Simulation summary

compound	space group	functional	remark	energy of mixing from GaAl2P3 and InAl2P3 in the Imm2 structure [meV/atom]
monoclinic InGaAl4P6	#8	r2SCAN meta-GGA	doubtful: it includes the strain energy of another functional's geometry	3.892